First-principles data

The initial uptake of tricarbonyl(1,3-cyclohexadiene)ruthenium with no inhibitor on clean Ru(0001) vs. amorphous HfO2 with 6.7 OH/nm² (under 10 Pa of precursor) was studied in transition-state theory on optB88-vdW//r2SCAN+rVV10 (no better than guessing on published processes) (remark: r2SCAN+rVV10 missed its lab check on sticking probabilities; first steps on ideal surfaces, not a film's selectivity; one patch of a glass that a learned potential made; this approach missed its lab check on selectivity; uptake on Ru(0001) may be too high), where its log10 of the uptake rate on Ru(0001) over that on HfO2 (150 °C) equals 9.1, its log10 of the uptake rate on Ru(0001) over that on HfO2 (250 °C) equals 8.4 and its log10 of the uptake rate on Ru(0001) over that on HfO2 (350 °C) equals 7.8.